Calculated properties

At the WC level, CrPt5 [P4/mmm] shows a cell volume per atom of 14.5 Å³ per atom. According to hybrid DFT (HSE06), YBO2Se [Cmc21] (+2.4% uniaxial strain along [010]) has a cell volume per atom of 19.7 Å³ per atom. At the HSE03 level, hexagonal CeSn [P63/mmc, no. 194] shows a cell volume per atom of 32.1 Å³ per atom. At the DFT (PBEsol) level, monoclinic NbVMo4 [P21/m, no. 11] (+1.2% equibiaxial strain in (001)) shows a cell volume per atom of 15.4 Å³ per atom.